Rb3Li3Zn3TeS5 (Imm2, #44); DD-r²SCANH with spin-orbit coupling; offset of the lowest direct gap above the band gap computed with DD-r²SCANH: 0.00 eV
Sr4Bi2Se (I-42d, #122); DD-r²SCANH with spin-orbit coupling; offset of the lowest direct gap above the band gap computed with DD-r²SCANH: 0.00 eV